DFT results

Within PET-OMat-S (machine-learned potential), an Y-on-La substitution (Y(La)) in La2Pd5Au5 (space group P-3m1, trigonal) (1 out of 6) is found to have a substitutional energy of 0.34 eV.

Within rev-vdW-DF2, a nanosheet of ScGeBiTe4 (space group R3m, rhombohedral) (1 layer thick) (remark: doubtful) is found to have an electron affinity of 4.99 eV.